Simulation summary

DFT-r2SCAN run on Sc2Ga3AlN6 (Cmmm) finished: reciprocal of the direction-averaged inverse hole effective mass = 0.403 m_e
SOGGA11 run on Zr3S2TeSe3 (P1) finished: reciprocal of the direction-averaged inverse hole effective mass = 0.270 m_e
HISS run on rhodium bromide (C2/m) (remark: doubtful) finished: reciprocal of the direction-averaged inverse hole effective mass = 2.272 m_e
WC run on Ag2AuGaF6 (C2/m) (remark: doubtful) finished: reciprocal of the direction-averaged inverse hole effective mass = 2.224 m_e
DFT-r2SCAN run on PbLaO2Cl (P2_1/m) finished: reciprocal of the direction-averaged inverse hole effective mass = 1.641 m_e
DFT-r2SCAN run on PbSr4S5 (I4/m) finished: reciprocal of the direction-averaged inverse hole effective mass = 0.460 m_e
revTPSS run on K2ThAu2Te4 (C2/m) finished: reciprocal of the direction-averaged inverse hole effective mass = 0.447 m_e
DFT-PBEsol run on HgSbTeI (Cm) finished: reciprocal of the direction-averaged inverse hole effective mass = 0.380 m_e, polycrystalline shear modulus in the Voigt-Reuss-Hill approximation = 12.28 GPa, Young's modulus (Voigt–Reuss–Hill average) = 30.64 GPa, Poisson's ratio (Voigt–Reuss–Hill average) = 0.248, polycrystalline P-wave velocity = 2.292 km/s
DFT-PBEsol run on SnPbK2GeSe4 (Cm) (remark: doubtful) finished: reciprocal of the direction-averaged inverse hole effective mass = 0.282 m_e
HLE17 run on ordered Ba0.75Ca0.25Te (Cmmm) finished: reciprocal of the direction-averaged inverse hole effective mass = 0.511 m_e
DFT-r2SCAN run on VY2AsO8 (I-4m2) (remark: doubtful) finished: reciprocal of the direction-averaged inverse hole effective mass = 3.796 m_e
DFT-PBEsol run on ZnCdAs2O7 (P1) finished: reciprocal of the direction-averaged inverse hole effective mass = 1.949 m_e
DFT-r2SCAN run on AlIn3Ge4O14 (R-3m) finished: reciprocal of the direction-averaged inverse hole effective mass = 2.113 m_e
DFT-HSE06 run on SbAlTe3 (P-1) (remark: doubtful: the gap is so narrow that the bands may be inverted) finished: reciprocal of the direction-averaged inverse hole effective mass = 0.552 m_e
vdW-DF-C09 run on Pb6Se5Te (P-3m1) (remark: doubtful) finished: reciprocal of the direction-averaged inverse hole effective mass = 0.130 m_e
rVV10 run on Mo3S2Se3Te (Cm), two-dimensional crystal, 2 layers finished: reciprocal of the direction-averaged inverse hole effective mass = 1.774 m_e
DFT-PBEsol run on Ca2ZnCdAsP (Pm) finished: reciprocal of the direction-averaged inverse hole effective mass = 0.660 m_e, formation energy referenced to the P2/m phases of Ca2ZnCdP2 and Ca2ZnCdAs2 = 3.567 meV/atom
HSE12s run on ZnRb2AsH (P2_1/m) (remark: doubtful) finished: reciprocal of the direction-averaged inverse hole effective mass = 1.902 m_e
DFT-PBEsol run on hexagonal strontium nickelate (P6_3/mmc) finished: reciprocal of the direction-averaged inverse hole effective mass = 3.223 m_e
DFT-PBEsol run on ordered MgHf0.5Ti0.5O3 (R3) finished: reciprocal of the direction-averaged inverse hole effective mass = 1.857 m_e
DFT-PBEsol run on Ru8Si9Ge3 (C2) (remark: doubtful: this method may have relaxed the cell to another structure than the given one) finished: reciprocal of the direction-averaged inverse hole effective mass = 0.267 m_e
r2SCAN+rVV10 run on Al2MgBa2As4 (C2/m) finished: reciprocal of the direction-averaged inverse hole effective mass = 0.490 m_e
DFT-r2SCAN run on SnCdCs2Te4 (I-42m) finished: reciprocal of the direction-averaged inverse hole effective mass = 0.582 m_e
GAM run on Zn2CdTe3 (Cmc2_1) finished: reciprocal of the direction-averaged inverse hole effective mass = 0.233 m_e